{"compound": "gaseous Ta(N(CH3)2)5", "system": "10 Pa in 100 Pa of N2", "method": "unimolecular rate theory on r²SCAN-D4//PBE0-D3(BJ)", "remark": "the same calculation in ωB97M-V missed its lab check on main-group rates", "lg(k/s⁻¹) at 100 °C, total for one-step unimolecular decomposition": -4.6, "lg(k/s⁻¹) at 200 °C, total for one-step unimolecular decomposition": -0.7, "lg(k/s⁻¹) at 300 °C, total for one-step unimolecular decomposition": 1.9, "lg(k/s⁻¹) at 400 °C, total for one-step unimolecular decomposition": 3.7, "thermal decomposition temperature, defined by k = 0.01 s⁻¹ for total one-step unimolecular decomposition [°C]": 160}
{"compound": "EtSH adsorbed on a free monolayer of h-BN", "system": "coverage 0.74 per nm², intact", "method": "r²SCAN+rVV10", "substrate deformation energy E_def,sub [eV]": 0.00, "adsorbate strain energy (distortion/interaction analysis) [eV]": 0.00, "E_int between the deformed adsorbate and surface [eV]": -0.31, "dispersion component of the adsorption energy from the nonlocal correlation functional [eV]": -0.19}
{"compound": "exchange reaction MoCl₄(g) + SiH₂Cl₂(g) → MoHCl₃(g) + SiHCl₃(g)", "method": "ωB97M-V//ωB97X-D3(BJ)", "remark": "not checked against measurements", "ΔH_rxn at 298 K [kJ mol⁻¹]": 3.3, "Gibbs free energy of reaction at 100 °C and 1 bar [kJ mol⁻¹]": 0.0, "Gibbs free energy of reaction at 200 °C and 1 bar [kJ mol⁻¹]": -1.4, "Gibbs free energy of reaction at 300 °C and 1 bar [kJ mol⁻¹]": -3.0, "Gibbs free energy of reaction at 400 °C and 1 bar [kJ mol⁻¹]": -4.6}
{"compound": "Hf(NEtMe)4 adsorbed on Ru(0001), with a full layer of H in fcc hollows", "system": "coverage 0.63 per nm², reacted: HfC12H33N4 (with H from the surface, unbound)", "method": "r²SCAN+rVV10", "remark": "not checked against measurements; other products may be lower", "ΔE_ads, reactive, from the gas phase (exothermic < 0) [eV]": -1.58}
{"compound": "bare monoclinic ZrO2(-111)", "system": "ligand transfer O* + CCl4 → O-CCl3* + Cl*, which hands Cl to a top Zr atom (originally bonded to 6 O), 1.33 nm² cell", "method": "r²SCAN+rVV10", "ΔZPE of adsorption before reaction [eV]": 0.02}
{"compound": "electron-impact cracking of GeH₃(SiH₃) gas to GeH₂(SiH₃)⁺ + H + 2e⁻", "method": "ωB97M-V//ωB97X-D3(BJ)", "remark": "not checked against measurements", "thermodynamic threshold energy at 0 K [eV]": 10.85}
{"compound": "amorphous Al₂O₃ with 7.2×10¹⁴ OH/cm²", "system": "HfCl4 adsorbed on a full inhibitor layer of (dimethylamino)trimethylsilane (bound by SiMe3(NMe2) + H* → SiC3H9* + C2H7N; 2.7 per nm²), 1.11 nm² cell", "method": "ωB97M-V//r²SCAN+rVV10", "remark": "not checked against measurements; one patch of a glass that a learned potential made; the slab has a lower form", "molecular E_ads, negative for exothermic adsorption [eV]": -1.08}
{"compound": "cluster of 4 W atoms on Pt(111)", "system": "lowest form found, unreacted with the surface", "method": "RPBE", "remark": "the same calculation in r2SCAN+rVV10 missed its lab check", "island binding energy per atom with respect to well-separated adatoms (> 0 if bound) [eV]": 0.31, "energy to remove one atom from the cluster as an isolated adatom [eV]": 0.54, "formation energy per atom relative to the bulk metal [eV]": 1.45, "per-atom atomisation energy of the adsorbed cluster into gas-phase atoms, leaving the clean slab [eV]": 6.20, "fragmentation energy, N → 2 + 2 atoms, both fragments adsorbed [eV]": 1.89}
{"compound": "zirconium", "space_group": "P6₃/mmc", "system": "vacancy-mediated migration of Ru, on Zr's site, paired with a vacancy of Zr", "method": "r2SCAN", "remark": "this method missed its lab check on differences between solutes", "diffusion activation energy at the equilibrium vacancy concentration [eV]": 2.94, "Q at fixed vacancy concentration [eV]": 0.65}
{"compound": "monoclinic HfO2", "space_group": "P21/c", "system": "Co on Hf's site, charge +2, spin 3/2, about C1 symmetry, nucleus: Co with 6 O at 1.84 to 1.97 Å, part of the defect and with the most spin", "method": "HSE06", "remark": "transition-metal guests' couplings missed their lab check; a lower, rearranged state exists; the ground state is unsure; the orbital term is left out, and may be large", "isotropic hyperfine coupling constant of ⁵⁹Co [MHz]": -51.4, "⁵⁹Co anisotropic HFCC T (A_∥ = a_iso + 2T) [MHz]": -64.5}
{"compound": "the reaction Rh(CH2CHCH2)(CO)2(g) + 3 O3(g) → Rh(s) + 5/6 CH3CHCH2(g) + 5/2 CO2(g) + 3 O2(g)", "method": "optB88-vdW//rev-vdW-DF2", "remark": "this method missed its lab check, putting depositions too far uphill", "electronic reaction energy ΔE_r [eV]": -11.67, "reaction free energy at 200 °C with each gas at 1 bar [eV]": -12.98, "reaction free energy at 300 °C with each gas at 1 bar [eV]": -13.27, "reaction free energy at 400 °C with each gas at 1 bar [eV]": -13.55}
{"compound": "β-Si₃N₄(0001) passivated by 6.0 OH and 6.0 NH per nm²", "system": "etch step (*N)2(*NH)SiF + HF(g) + H2O(g) → (*N)(*NH)SiF2 + *NH + H2O(g) (HF breaking the Si-N back bond (to *N), with H2O as the proton's relay), 1.50 nm² cell", "method": "ωB97M-V//r²SCAN+rVV10", "remark": "not checked against measurements; the surface is metastable, as it has a lower form", "coadsorption energy of the two molecules before reaction (negative = bound) [eV]": -1.08, "reaction energy from the separated reactants to the separated products [eV]": -0.06, "ΔE_rxn (separated reactants → separated products, most favourable site found) [eV]": -0.17, "energy change from the separated reactants to the products as adsorbed, desorption not included [eV]": -0.58}
{"compound": "free pair of neutral selenium and lead atoms", "system": "lowest electronic state found, relative to the separate atoms", "method": "scalar-relativistic PBE0", "remark": "not checked against measurements", "pair interaction energy at an interatomic distance of 0.35 Å [eV]": 9560.5, "pair interaction energy at an interatomic distance of 0.4 Å [eV]": 6608.7, "pair interaction energy at an interatomic distance of 0.45 Å [eV]": 4666.7, "pair interaction energy at an interatomic distance of 0.5 Å [eV]": 3324.9, "pair interaction energy at an interatomic distance of 0.6 Å [eV]": 1784.7, "pair interaction energy at an interatomic distance of 0.7 Å [eV]": 1036.7}
{"compound": "N on O's site in amorphous In-Ga-Zn oxide (In:Ga:Zn = 3:1:1)", "system": "at an O site originally bonded to Zn at 2.00 Å, Zn at 2.06 Å, In at 2.12 Å, In at 2.21 Å, Fermi level at the conduction band minimum, against ½N2 and ½O2", "method": "HSE06", "remark": "a learned potential made the glass; not checked against measurements, and a related check on crystals missed; a single hole may be bound too weakly; one site in one model", "E_f (q = 0) [eV]": 4.83}
{"compound": "second transition state in the aqueous oxidation of the Ge-H bond of Ge(OH)3-H by HO2⁻", "system": "3 further explicit waters, etchant at 1 mol/L, multistep oxidation; at this point: H-O forms, Ge-H breaks and O-O breaks", "method": "ωB97M-V/SMD//B3LYP-D4", "remark": "probably too high, as this functional overestimates saddles with a long O-O bond", "Wiberg bond order (WBO) of the germanium–hydrogen bond to the leaving group": 0.53, "intrinsic atomic orbital (IAO) charge on the Ge center [e]": 1.53, "IAO charge on the leaving H [e]": -0.05}
{"compound": "gaseous ScCl2(SMe)", "system": "name: dichloro(methanethiolato)scandium", "method": "ωB97M-V//ωB97X-D3(BJ)", "S 3p character of the orbital vacated on vertical ionization [%]": 80, "Sc 3d character of the orbital vacated on vertical ionization [%]": 10, "H 1s character of the orbital vacated on vertical ionization [%]": 5, "root-mean-square (RMS) radius of the orbital from which the electron is removed in vertical ionization [angstrom]": 1.5}